At the WC level, N substituting for O (site 1 of 4) in MgNiP2O7 (C2) (1 in 21) (remark: doubtful) shows a computed largest energy gap near the Fermi level of 2.517 eV.
At the LDA level, LaMnF$_5$ (C2/c) (remark: not the ground state) shows a computed largest energy gap near the Fermi level of 2.204 eV and a computed HOMO-LUMO gap of 2.204 eV.